compound  space group  system  method  remark  result
Ge2STe  P4/nmm  at 3 GPa  PBEsol  doubtful  density of states within about 0.2 eV of the Fermi energy 0.063 states/eV per atom
NbSe₂ (niobium(IV) selenide)  -  sheet, +0.5% uniaxial strain in its plane, at right angles to a shortest lattice vector  PBEsol  -  density of states within about 0.2 eV of the Fermi energy 0.902 states/eV per atom
tetragonal BaCr₂Bi₂O  #123  -  LDA+U  -  density of states within about 0.2 eV of the Fermi energy 0.376 states/eV per atom; near-EF spin polarization 2.86 %; maximum spin magnetic moment on a single atom 3.370 Bohr magnetons
trigonal PdPtAsI  #156  -  PBE  -  density of states within about 0.2 eV of the Fermi energy 0.595 states/eV per atom
cubic LiIn  #221  -  LDA  doubtful  density of states within about 0.2 eV of the Fermi energy 0.277 states/eV per atom; mean Fermi velocity ⟨vF⟩ 12.56 10⁵ m/s
orthorhombic Ba₂Sn₂O₅S  #47  -  PBE  doubtful  density of states within about 0.2 eV of the Fermi energy 0.058 states/eV per atom
LaNi2As2  I4/mmm  at 1.5 GPa  PBEsol  -  density of states within about 0.2 eV of the Fermi energy 0.447 states/eV per atom
ZrTiNbN3  Imm2  +1.6% biaxial strain in the (001) plane, other dimensions held  RPBE  -  density of states within about 0.2 eV of the Fermi energy 0.434 states/eV per atom; strain-induced change in total energy 10.89 meV/atom; average in-plane normal stress (+ tensile, − compressive) 9.086 GPa
orthorhombic Ag₃Cu₃Pb₂  #25  -  LDA  -  density of states within about 0.2 eV of the Fermi energy 0.275 states/eV per atom
cubic Mo₆AlSn  #200  -  SCAN  -  density of states within about 0.2 eV of the Fermi energy 0.537 states/eV per atom
Hf₃TaS₃Se₅  -  sheet, +1% biaxial strain in its plane  LDA  -  density of states within about 0.2 eV of the Fermi energy 0.297 states/eV per atom; strain-induced change in total energy 1.879 meV/atom; avg. in-plane σ2D (tension > 0) 0.943 N/m
YRu3Si2  P6/mmm  -2% biaxial strain in the (0001) plane  PBE  doubtful: the k-mesh, or the interpolation on it, may be too coarse  density of states within about 0.2 eV of the Fermi energy 0.945 states/eV per atom
ThCo2Sn2  P4/nmm  spins alternating (110) planes  rVV10  -  density of states within about 0.2 eV of the Fermi energy 0.889 states/eV per atom; near-EF spin polarization 3.71 %; maximum spin magnetic moment on a single atom 0.660 Bohr magnetons
cubic TiSi (titanium monosilicide)  #225  -  optB88-vdW  -  density of states within about 0.2 eV of the Fermi energy 0.283 states/eV per atom; mean Fermi velocity ⟨vF⟩ 3.517 10⁵ m/s
orthorhombic ordered W₀.₅Mo₁.₅N  #44  -  r2SCAN+rVV10  -  density of states within about 0.2 eV of the Fermi energy 0.531 states/eV per atom
tetragonal K₂TiMoO₆  #123  at 10 GPa  PBEsol  -  density of states within about 0.2 eV of the Fermi energy 0.089 states/eV per atom
monoclinic ordered NbS₁.₅Se₀.₅  #6  -  LDA  -  density of states within about 0.2 eV of the Fermi energy 0.828 states/eV per atom
rhombohedral GeSi₂C₂  #160  -  rev-vdW-DF2  -  density of states within about 0.2 eV of the Fermi energy 0.246 states/eV per atom
trigonal ordered W₀.₅Mo₀.₅N  #156  -1.5% biaxial strain in the (0001) plane  PBEsol  -  density of states within about 0.2 eV of the Fermi energy 0.628 states/eV per atom; strain-induced change in total energy 7.232 meV/atom; average in-plane normal stress (+ tensile, − compressive) -6.894 GPa
LaVMo2  P2/m  -  PBEsol  -  density of states within about 0.2 eV of the Fermi energy 1.089 states/eV per atom; mean Fermi velocity ⟨vF⟩ 3.151 10⁵ m/s; arithmetic mean of the Voigt and Reuss shear moduli 26.03 GPa; VRH-averaged elastic modulus E 70.99 GPa; ν (Hill average) 0.364; vL (polycrystal) 3.823 km s⁻¹
cubic Mg₇Mn  #225  -  WC  not the ground state  density of states within about 0.2 eV of the Fermi energy 0.684 states/eV per atom; near-EF spin polarization -38.41 %; maximum spin magnetic moment on a single atom 3.825 Bohr magnetons
hexagonal Y₂InGaSe₆  #187  at 16 GPa  LDA  doubtful  density of states within about 0.2 eV of the Fermi energy 0.031 states/eV per atom
Pt2Ni2GeSi3  P4mm  -2% biaxial strain in the (001) plane  r2SCAN  -  density of states within about 0.2 eV of the Fermi energy 0.283 states/eV per atom
Zr2SeTe3  P3m1  -  LDA  doubtful  density of states within about 0.2 eV of the Fermi energy 0.310 states/eV per atom